{"compound": "gas-phase dissociation SeMe(OtBu)⁻ → Se(OtBu)⁻ + CH3", "method": "ωB97M-V//ωB97X-D3(BJ)", "remark": "not checked against measurements", "dissociation energy D_0 [eV]": 1.09}
{"compound": "gas-phase dissociation ScCl2(NEt2)⁻ → ScCl(NEt2) + Cl⁻", "method": "ωB97M-V//ωB97X-D3(BJ)", "remark": "not checked against measurements", "dissociation energy D_0 [eV]": 2.84}
{"compound": "gas-phase dissociation Hf(EtCp)(NMe2)2⁺ (rearranged) → Hf(EtCp)(NMe2) + NMe2⁺ (rearranged)", "method": "ωB97M-V//ωB97X-D3(BJ)", "remark": "not checked against measurements; spin-contaminated", "dissociation energy D_0 [eV]": 4.79}
{"compound": "gas-phase dissociation TaCl3(OiPr)2⁺ → TaCl2(OiPr)2 + Cl⁺", "method": "ωB97M-V//ωB97X-D3(BJ)", "remark": "not checked against measurements", "dissociation energy D_0 [eV]": 7.96}
{"compound": "gas-phase dissociation CoCp(CO)(NCMe)⁻ (in loosely held pieces) → Co(CO)(NCMe)⁻ (rearranged) + Cp", "system": "NCMe: acetonitrile", "method": "ωB97M-V//ωB97X-D3(BJ)", "remark": "not checked against measurements; the double hybrid and the other functionals disagree; the ion may have a lower form; spin-contaminated; a ground state's spin is unsure", "dissociation energy D_0 [eV]": 3.15}
{"compound": "gas-phase dissociation LaCp2(SH)⁻ → LaCp2 + SH⁻", "method": "ωB97M-V//ωB97X-D3(BJ)", "remark": "not checked against measurements", "dissociation energy D_0 [eV]": 2.39}
{"compound": "gas-phase dissociation Zr(NHtBu)(OMe)3⁻ → Zr(OMe)3 + NHtBu⁻", "method": "ωB97M-V//ωB97X-D3(BJ)", "remark": "not checked against measurements; the ion is at best metastable", "dissociation energy D_0 [eV]": 2.77}
{"compound": "gas-phase dissociation ZrPh(OMe)3⁺ (rearranged) → Zr(OMe)3 + Ph⁺", "method": "ωB97M-V//ωB97X-D3(BJ)", "remark": "not checked against measurements", "dissociation energy D_0 [eV]": 3.97}
{"compound": "gas-phase dissociation SeMe(OtBu)⁻ → SeMe + OtBu⁻", "method": "ωB97M-V//ωB97X-D3(BJ)", "remark": "not checked against measurements", "dissociation energy D_0 [eV]": 0.84}
{"compound": "gas-phase dissociation MgCpCl⁺ → MgCl⁺ + Cp", "method": "ωB97M-V//ωB97X-D3(BJ)", "remark": "not checked against measurements", "dissociation energy D_0 [eV]": 2.45}
{"compound": "the gas-phase dissociation ScH(tBu)2⁻ (rearranged) → Sc(tBu)2 + H⁻", "method": "ωB97M-V//ωB97X-D3(BJ)", "remark": "not checked against measurements", "dissociation energy D_0 [eV]": 2.99}
{"compound": "gas-phase dissociation MoCl5(OSiMe3)⁻ → MoCl4(OSiMe3) + Cl⁻", "method": "ωB97M-V//ωB97X-D3(BJ)", "remark": "not checked against measurements; far from the other functionals", "dissociation energy D_0 [eV]": 2.14}
{"compound": "gas-phase dissociation PtCpMe3⁻ (rearranged) → PtMe3⁻ + Cp", "method": "ωB97M-V//ωB97X-D3(BJ)", "remark": "not checked against measurements", "dissociation energy D_0 [eV]": 1.55}
{"compound": "the gas-phase dissociation Zr(OMe)4(PH3)⁺ (in loosely held pieces) → Zr(OMe)3(PH3) + OCH3⁺ (rearranged)", "method": "ωB97M-V//ωB97X-D3(BJ)", "remark": "not checked against measurements", "dissociation energy D_0 [eV]": 4.33}
{"compound": "gas-phase dissociation Al(OH)(Me-amd)2⁺ → Al(OH)(Me-amd) + Me-amd⁺ (rearranged)", "system": "Me-amd: N,N'-dimethylacetamidinato", "method": "ωB97M-V//ωB97X-D3(BJ)", "remark": "not checked against measurements", "dissociation energy D_0 [eV]": 6.01}
{"compound": "the gas-phase dissociation HfCl3(NMe2)⁺ → HfCl3 + NMe2⁺ (rearranged)", "method": "ωB97M-V//ωB97X-D3(BJ)", "remark": "not checked against measurements", "dissociation energy D_0 [eV]": 1.42}